r2SCAN meta-GGA run on Zr3Pd4Bi4 (space group I-42m) finished: ΔHf = -0.60 eV per atom
r2SCAN meta-GGA run on DyAl3 (space group Pm-3m) finished: ΔHf = -0.46 eV per atom
r2SCAN meta-GGA run on ScTaN2 (space group P63/mmc) finished: ΔHf = -1.87 eV per atom
r2SCAN meta-GGA run on MoFeP (space group Pnma) finished: ΔHf = -0.46 eV per atom
r2SCAN meta-GGA run on Zn4BeS5 (space group I-4m2) finished: ΔHf = -1.01 eV per atom
r2SCAN meta-GGA run on α-WB finished: ΔHf = -0.38 eV per atom; vs measured: formation enthalpy -66.1 kJ/mol, or -0.343 eV/atom (tetragonal, 298 K)
r2SCAN meta-GGA run on Ag2GaAlTe4 (space group I-4) finished: ΔHf = -0.39 eV per atom
r2SCAN meta-GGA run on CuAl3P2Se2 (space group P-4m2) finished: ΔHf = -0.74 eV per atom